At the r2SCAN+rVV10 level, a freestanding ZrO₂ membrane with (1̄11) faces and 5 cation layers, derived from the monoclinic P21/c polymorph (HF uptake: 1 per 44 Å² per face) (remark: not checked against measurements; sensitive to the arrangement of H) shows a magnitude of the vacuum-level offset between the two faces of 0.00 eV and an ionization energy shift with respect to the bare film (referenced to the bulk band edge, average of both faces) of -0.41 eV.

At the ωB97M-V//ωB97X-D3(BJ) level, the gas-phase dissociation NbO(OMe)2⁻ → NbO(OMe)⁻ + OCH3 (remark: not checked against measurements; a ground state's spin is unsure) shows a 0 K dissociation energy of 4.67 eV.

At the r2SCAN+rVV10 level, a free-standing (10-10) film of 6 cation layers cut from wurtzite (P63mc) ZnO (2×1 cell, bare) (remark: not checked against measurements) shows an eff. coordination no., cation layer 1 from the surface, avg. of both faces of 3.4, an eff. coordination no., cation layer 2 from the surface, avg. of both faces of 4.0 and an eff. coordination no., cation layer 3 from the surface, avg. of both faces of 4.0.

At the r2SCAN on HSE06 geometries level, Ge at the Si position neighboring Ge at the Si position (Ge(Si)–Ge(Si)) in α-quartz silicon(IV) oxide (-1 charge state, S = 1/2, symmetry close to C1) (remark: this charge is never the stable one) shows a combined contribution of all germanium atoms to the net spin magnetisation of 0.42 electrons, a combined contribution of all oxygen atoms to the net spin magnetisation of 0.56 electrons and a combined contribution of all silicon atoms to the net spin magnetisation of 0.02 electrons.

At the B2GP-PLYP-D3(BJ)//ωB97X-D3(BJ) level, gaseous LaOF (name: fluorooxolanthanum) (remark: not checked against measurements; the ion may have a lower form) shows an adiabatic EA of 0.80 eV and an anion VDE of 0.91 eV.

According to r2SCAN-D4//ωB97X-D3(BJ), dissociative ionization of gaseous RuClBr₃ into RuBr₃ + Cl⁺ + 2 e⁻ by electron impact (remark: not checked against measurements) has a thermochemical reaction threshold ΔE(0 K) of 15.73 eV.

At the transition-state theory on RPBE with r2SCAN+rVV10's prefactor level, a single Mo adatom on Ga-substituted Ta(110) (Ga in 1/4 of the top layer) (remark: not checked against measurements; the added element's arrangement is assumed; the prefactor is assumed, and may be tenfold off) shows a rate per path of the adatom exchange mechanism with a surface-layer atom at 25 °C of 8.1e-05 s⁻¹, a rate per path of the adatom exchange mechanism with a surface-layer atom at 100 °C of 0.19 s⁻¹, a rate per path of the adatom exchange mechanism with a surface-layer atom at 250 °C of 1400 s⁻¹ and a rate per path of the adatom exchange mechanism with a surface-layer atom at 400 °C of 190000 s⁻¹.

According to r2SCAN meta-GGA, an isolated 0.51 nm thick (100) slab of nickel monosilicide (NiSi) (#62) (8 atomic layers thick, Si surface and Ni subsurface layers 0.87 Å apart on each side before relaxation, [010] transport at 300 K, resolved by projection onto atom-centered spheres) has a proportion of the total ballistic conductance G_bal in atomic plane 1 from the top (a plane of silicon) of 7.2 %, a proportion of the total ballistic conductance G_bal in atomic plane 2 from the top (a plane of nickel) of 21.0 %, a proportion of the total ballistic conductance G_bal in atomic plane 3 from the top (a plane of nickel) of 17.4 % and a proportion of the total ballistic conductance G_bal in atomic plane 4 from the top (a plane of silicon) of 4.4 %.

According to LDA on r2SCAN geometries, slip by 1/2[1-10] on (111) in PbS (Fm-3m) (remark: not checked against measurements; the crystal is soft or unstable, so it depends on the cell's height) has an unstable stacking energy, atoms relaxed only perpendicular to the fault plane of 694 mJ/m².

At the detailed balance with unit sticking on RPBE//rev-vdW-DF2 level, TaI₄ on N-terminated ε-TaN(101̄1) (remark: the same calculation in rev-vdW-DF2 missed its lab check on binding energies; some starts fell apart, so it may be short-lived) shows a log10(kd/s⁻¹) for desorption at 200 °C of -16.8, a log10(kd/s⁻¹) for desorption at 300 °C of -10.7 and a log10(kd/s⁻¹) for desorption at 400 °C of -6.5.

At the ωB97X-D3(BJ) level, gaseous ZnMe(SH)⁻ (doublet, anion of: methyl(sulfanyl)zinc) shows a stockholder (Hirshfeld) charge on Zn of -0.07 e, a methyl ligand charge (Hirshfeld) of -0.42 e, a SH group Hirshfeld charge of -0.51 e, a Hirshfeld atomic spin population of zinc of 0.73, a sum of Hirshfeld atomic spin populations over the methyl ligand of 0.15 and a Hirshfeld spin population on the sulfanyl ligand of 0.11.

At the r2SCAN meta-GGA level, an interstitial P atom (Pᵢ) in copper dialuminide (CuAl₂) (#140) (competing low-energy geometry with off-lattice host Al, P coordination: 5 Al + 2 Cu, d(P–nearest ideal Al site) = 1.54 Å) shows a net Bader charge of phosphorus of -2.16 e and a Bader atomic volume of phosphorus of 23.5 Å³.